Crystal	Space group	Case	Method	Remark	Result	experimental value
V5B2Si	Fmmm	Nb incorporated on the vanadium sublattice (Nb(V)) (3-fold site), sublattice concentration 1/20	DFT (PBE)	-	energy of substitution 0.3 eV	-
Sc5InN6(010) surface	Cmmm	20.5 Å slab	DFT (PBE)	-	E_vac − E_CBM 3.6 eV	-
GeSi15	P3m1	neutral Si self-interstitial (Si(i)), 48-atom cell, Ge-rich growth conditions	revPBE	doubtful: it includes the strain energy of another functional's geometry	formation energy E_f 3.8 eV	-
FeB-type TiSi	Pnma	neutral B interstitial, 32-atom cell, Si-rich	r2SCAN meta-GGA	-	formation energy E_f 1.4 eV	-
Tl4InGa3Se8	P-42m	-	DFT (PBEsol)	-	reciprocal of the direction-averaged inverse hole effective mass 0.461 m_e; excess enthalpy over a mechanical mixture of I4/mcm TlInSe2 and I4/mcm TlGaSe2 3.333 meV/atom	-
Cs2ZrBr3I3	R3m	neutral Cs vacancy (site 2 of 2), 36-atom cell	DFT-LDA	doubtful: the moment doesn't fit the electron count, so bands are partly filled on this k-mesh	total spin magnetic moment of the cell 0.763 μ_B; maximum spin magnetic moment on a single atom 0.066 μ_B	-
CoNiB	Fmmm	(110) surface, 3.6 Å film	DFT (PBE)	-	average distance from each atom to its closest neighbor 1.944 Å; distance between the top and bottom atomic planes of the slab 2.543 Å; shortest interatomic distance 1.841 Å	-
BaSr7Zn4S12	Pm	-	PET-MAD-S 1.6+D3(BJ) (machine-learned potential)	-	bulk modulus K 53 GPa	-
SiGe	P21/m	neutral Ge vacancy (next to 3 Ge and 1 Si), under +2% of biaxial strain in the (001) plane ({110} on the underlying cubic axes), 64-atom cell, Ge-rich	DFT (PBE)	doubtful: it includes the strain energy of another functional's geometry	formation energy E_f 2.7 eV	-
Sn3GeO8	Pmmm	-	r2SCAN meta-GGA	-	unit-cell parameter a 3.133 Å; cell length b 6.595 Å; c lattice constant 6.663 Å	-
Si3C2Ge	Imm2	B incorporated on the C sublattice (B(C)), 25% B doping	GFN1-xTB (tight binding)	-	D(E) averaged from about 0.4 eV below to about 0.4 eV above EF 0.102 states/eV per atom	-
NbAlMo(11-20) surface	P3m1	11.3 Å slab	DFT (PBEsol)	-	work function Φ 4.5 eV	-
In2Al3AsSb4(11-20) surface	R3m	4.4 Å slab	PBE+D3(BJ)	-	E_vac − E_CBM 3.7 eV	-
In3P2As	I-4m2	-	DFT (PBEsol)	-	frequency of the lowest Γ-point optical mode (negative values denote imaginary frequencies) 53.26 cm⁻¹	-
W3Si2Ge4	Fmm2	-	DFT (PBEsol)	-	D(E) averaged from about 0.4 eV below to about 0.4 eV above EF 0.212 states/eV per atom; excess enthalpy over a mechanical mixture of I4/mmm WSi2 and I4/mmm WGe2 24.04 meV/atom	-
Ga3Al2As4Sb(010) surface	Imm2	6.2 Å slab	DFT (PBEsol)	doubtful: it includes the strain energy of another functional's geometry	specific surface energy 0.7 J/m2	-
B2 CoFe(110) surface	Pm-3m	7.9 Å slab	DFT-LDA	-	work function Φ 5.0 eV	-
AgIn	-	(100) film, about 7 Å thick (on the ordered crystal's own axes), with Sn for the outermost In	PW91	-	D(E) averaged from about 0.2 eV below to about 0.2 eV above EF 0.580 states/eV per atom	-
CrMnB8(100) surface	C2/m	10.8 Å slab	r²SCAN+rVV10	doubtful: it includes the strain energy of another functional's geometry	specific surface energy 4.2 J/m2	-
HfTiO4(001) surface	P2_1	5.0 Å slab	DFT (PBEsol)	-	average distance from each atom to its closest neighbor 1.944 Å; distance between the top and bottom atomic planes of the slab 4.385 Å; shortest interatomic distance 1.898 Å	-
Sn2Si3Ge5	Cm	Bi incorporated on the Si sublattice (Bi(Si)) (site 1 of 2), sublattice concentration 1/9	r2SCAN meta-GGA	-	unit-cell parameter a 7.122 Å; cell length b 20.59 Å; c lattice constant 4.147 Å; average nearest-neighbor distance at the 4-coordinate dopant site 2.741 Å; atomic volume change ΔΩ/Ω0 3.714 %	-
wurtzite AlP	-	C incorporated on the P sublattice (C(P)), sublattice concentration 1/18	RPBE	-	computed width of the largest electronic gap close to EF 2.021 eV; computed HOMO-LUMO gap 0.000 eV	undoped AlP (phase not stated): band gap 2.5 eV (at 0 or 4 K)
AlCu	-	(110)-oriented film, approx. thickness 8 Å, In instead of the outermost Al	DFT (PBE)	-	work function Φ 4.0 eV	-
Zr5CN4	R-3m	neutral N monovacancy (V(N)) (site 2 of 2), 30-atom host supercell, chemical potentials taken from the elemental phases	DFT (PBEsol)	-	formation energy E_f 3.4 eV	-
NbSnS3Se	P3m1	neutral Nb self-interstitial (Nb(i)), supercell of 24 atoms	PBE+D3(BJ)	-	D(E) averaged from about 0.4 eV below to about 0.4 eV above EF 0.538 states/eV per atom	-
Pd3P2S8	P-3m1	neutral S on the Pd site (S(Pd)), 26-atom host supercell, chemical potentials taken from the elemental phases	PBE+D3(BJ)	-	formation energy E_f 1.6 eV	-
GeSiO4(010) surface	Pc	14.1 Å slab	DFT (PBEsol)	-	specific surface energy 1.5 J/m2	-
Ti3SiO8	Immm	-	r2SCAN meta-GGA	doubtful	electron effective mass 1.32 m_e	-
NbSe2	-	2D sheet	r2SCAN meta-GGA	-	work function Φ 5.7 eV	-
Ga2AlSb3	I-4m2	Zn incorporated on the Ga sublattice (Zn(Ga)), -1% biaxial strain in the (001) plane, 1/10 doping	SCAN	doubtful: it includes the strain energy of another functional's geometry	energy of substitution 0.4 eV	-
beta-Si3N4	P63/m	-	PBE+D3(BJ)	-	computed Eg^dir 4.525 eV	Si3N4 (c (cubic), Fd-3m): band gap 4.8 eV
TaWS4	P-6m2	neutral S monovacancy (V(S)) (next to 3 Ta), 24-atom host supercell, chemical potentials taken from the elemental phases	r2SCAN meta-GGA	doubtful: it includes the strain energy of another functional's geometry	formation energy E_f 2.7 eV	-